According to EAM (force field), CoCu$_3$Ni$_4$ in P4/mmm has an elastic constant C$_{44}$ of 108.0 GPa, a Poisson's ratio ν$_H$ in the Hill approximation of 0.290, a longitudinal acoustic velocity (polycrystalline average) of 5.315 km/s, a polycrystalline transverse sound velocity of 2.888 km/s and a Θ$_D$ (elastic) of 427.9 K.
At the PET-OMAD-S (machine-learned potential) level, Li$_8$AgAuBr$_6$ in Immm (remark: without LO-TO splitting) shows a highest optical phonon frequency at Γ of 372 cm-1.
According to HSE06+D3(BJ), C$_{42}$H$_{24}$N$_{16}$S$_2$ in P$\bar{1}$ has a volume of 11.3 Å^3/atom.
At the BEEF-vdW level, VSn2 in Fddd shows an E$_f$ of -0.01 eV/atom.
According to rev-vdW-DF2, silicon disulfide (SiS$_2$) in Pa$\bar{3}$ has a reflectance at 589 nm of 42.94 %, a refractive index n (λ = 589 nm) of 3.875, an extinction coefficient k at 589 nm of 1.843, a refractive index n (λ = 193 nm) of 2.094 and an extinction coefficient k at 193 nm of 2.752.
At the SCAN level, Zn$_6$NSbBi$_2$ in Fm$\bar{3}$m (remark: doubtful: it includes the strain energy of another functional's geometry) shows an E$_f$ of 0.35 eV/atom.
At the r2SCAN+D3(BJ) level, Mo$_2$S$_2$SeTe in P3m1 ((0001)-plane biaxial strain: -1%) shows a lowest zone-centre optic mode frequency (negative when imaginary) of 29.18 cm-1.
At the HSE03 level, SrCd$_2$F$_6$ in C2/m shows a calculated electronic band gap of 5.48 eV.
At the DFT-r2SCAN level, Co$_2$NiIr$_2$Al$_5$ in P$\bar{1}$ (chemically ordered, P$\bar{1}$) (remark: doubtful: a missing or small moment may come from starting with too little spin, or none) shows a density of states N(E) averaged over approximately E$_F$ ± 0.4 eV of 0.398 states/eV per atom.
According to DFT-HSE06, BaCo$_3$Cu$_2$ in P6/mmm has a volume of 17.2 Å^3/atom.
At the SevenNet-l3i5 (machine-learned potential) level, Mg6Pd4ZnCdSi4 in Cm shows a shear modulus (VRH average) of 26.14 GPa, a VRH-averaged elastic modulus E of 70.95 GPa, a Poisson's ratio ν$_H$ in the Hill approximation of 0.357, a longitudinal acoustic velocity (polycrystalline average) of 4.747 km/s, a polycrystalline transverse sound velocity of 2.236 km/s and a Θ$_D$ (elastic) of 290.8 K.
At the HLE16 level, Pb2UP2O10 in C2/m shows a calculated electronic band gap of 1.51 eV.